Task: estimate the r²SCAN+rVV10 result for a free-standing (110) film of 5 cation layers cut from polar orthorhombic (Pmn21) HfO2 (indexed on a 3.4 × 5.1 × 3.8 Å cell, at -1.5% biaxial strain, bare) (remark: not checked against measurements).
Answer: bulk-normalized polar displacement at the slab center (component along the bulk polarization) 103 %, in-plane cation–anion polar displacement magnitude δ∥ at the film center 0.298 angstrom and out-of-plane cation–anion polar displacement magnitude δ⊥ at the film center 0.000 angstrom

Task: estimate the r²SCAN+rVV10 result for a slab model of the orthorhombic Pca21 ZrO2 (110) surface (free-standing, 8 cation layers) (polar axis c, with 1 HF taken up on each face per 37 Å² cell) (remark: not checked against measurements).
Answer: bulk-normalized polar displacement at the slab center (component along the bulk polarization) 90 %, in-plane cation–anion polar displacement magnitude δ∥ at the film center 0.260 angstrom and out-of-plane cation–anion polar displacement magnitude δ⊥ at the film center 0.000 angstrom

Q: What does r²SCAN+rVV10 give for a slab model of the orthorhombic Pca21 Hf0.5Zr0.5O2 (001) surface (free-standing, 6 cation layers) (polar axis c, Hf and Zr in alternate planes, at +1.5% biaxial strain, with 1 × (OH⁻ added on the positive face and H⁺ added on the negative face) per 27 Å² cell) (remark: not checked against measurements)?
A: The bulk-normalized polar displacement at the slab center (component along the bulk polarization) is 115 %, the in-plane cation–anion polar displacement magnitude δ∥ at the film center is 0.007 angstrom and the surface-normal component of the polar displacement at mid-thickness (cations vs. anions, toward the positive face) is 0.316 angstrom.

Task: estimate the r²SCAN+rVV10 result for a free-standing (10-10) film of 6 cation layers cut from wurtzite (P63mc) ZnO (2×1 cell, with 1 × (O replaced by 2 Cl) on each face per 34 Å² cell) (remark: not checked against measurements).
Answer: bulk-normalized polar displacement at the slab center (component along the bulk polarization) 100 %, in-plane cation–anion polar displacement magnitude δ∥ at the film center 0.624 angstrom and out-of-plane cation–anion polar displacement magnitude δ⊥ at the film center 0.001 angstrom

Q: What does r²SCAN+rVV10 give for a free-standing (11-20) film of 10 cation layers cut from wurtzite (P63mc) AlN (with 1 H2O taken up on each face per 27 Å² cell) (remark: not checked against measurements)?
A: The bulk-normalized polar displacement at the slab center (component along the bulk polarization) is 100 %, the in-plane cation–anion polar displacement magnitude δ∥ at the film center is 0.587 angstrom and the out-of-plane cation–anion polar displacement magnitude δ⊥ at the film center is 0.000 angstrom.

Q: What does r²SCAN+rVV10 give for a freestanding (11-20)-oriented film of wurtzite GaN (P63mc, 8 cation layers thick) (bare) (remark: not checked against measurements)?
A: The bulk-normalized polar displacement at the slab center (component along the bulk polarization) is 102 %, the in-plane cation–anion polar displacement magnitude δ∥ at the film center is 0.651 angstrom and the out-of-plane cation–anion polar displacement magnitude δ⊥ at the film center is 0.000 angstrom.